compound  symmetry  system  functional  remark  result
Zn2SiO4 (amorphous)  -  reaction Si-O + HF → Si-F + H-O of one molecule with one Si-O bond, at one 1.64 Å bond picked for a low transition state, with the attacked Si bonded to 4 O, and the leaving O to 1 Si and 2 Zn at angles of 108° and 125° to the bond  r²SCAN+rVV10  a learned potential made the glass; other bonds change too; the molecule is no longer intact at the start; includes a lasting rearrangement of the glass  ZPE(pre-reaction complex) − ZPE(free molecule) − ZPE(empty glass) 0.05 eV
cubic Ge  Fd-3m  Al substituting for Ge at an intrinsic stacking fault (ISF) on (111), charge 0, with its carrier, as in a heavily doped crystal, relative to its site in the bulk  HSE06 on r²SCAN geometries (VASP)  not checked against measurements; the cell has little or no gap  site energy at 0.4 Å from the fault center (hexagonal stacking) -0.058 eV; site energy at 2.9 Å from the fault center (hexagonal stacking) -0.048 eV
dissociation of aqueous [Ni(C2H8N2)(H2O)4]²⁺ into [Ni(C2H8N2)(OH)(H2O)3]⁺ and H⁺  -  ligand, in any protonation state: ethylenediamine  r²SCAN-D4/SMD//B3LYP-D4 with 12 explicit outer waters  the same calculation in ωB97M-V/SMD missed its lab check; the method's mean absolute error on like measurements is 2.6 log units  pK_a at 25 °C 5.6
gas-phase DI channel e⁻ + SO2Br → 2e⁻ + SOBr⁺ + O  -  -  r²SCAN-D4//ωB97X-D3(BJ)  not checked against measurements  thermodynamic threshold energy at 0 K 13.35 eV
an isolated pair of neutral Br and Rb atoms  -  lowest electronic state found, the interaction energy over the bare nuclei's repulsion  scalar-relativistic r²SCAN  not checked against measurements  screening function χ at an internuclear separation of 0.7 Å 0.0244; screening function χ at an internuclear separation of 0.8 Å 0.0172; screening function χ at an internuclear separation of 0.9 Å 0.0127; screening function χ at an internuclear separation of 1 Å 0.00949; screening function χ at an internuclear separation of 1.1 Å 0.00711; screening function χ at an internuclear separation of 1.2 Å 0.00532
the gas-phase dissociative ionization e⁻ + AsH(vinyl) → AsH⁺ + C2H3 + 2 e⁻  -  -  PBE0-D3(BJ)//ωB97X-D3(BJ)  not checked against measurements  thermodynamic threshold energy at 0 K 12.66 eV
O at the Σ5 (001) twist grain boundary in bcc Mo  -  most stable site, one solute atom per 0.99 nm²  DFT (r2SCAN)  -  smallest O-Mo spacing around the O solute 2.17 Å; net Bader charge of the O solute -1.26 e; Voronoi volume VV of solute O 10.7 Å3
TiN(111), with a full layer of NH in the places of the next N  -  reaction N-H* + Hf(NMe2)4 → N-Hf(NMe2)3* + HNMe2 (first ligand exchange), 0.93 nm² cell  r²SCAN+rVV10  not checked against measurements; includes a rearrangement after desorption  desorption energy of the gas-phase product -0.64 eV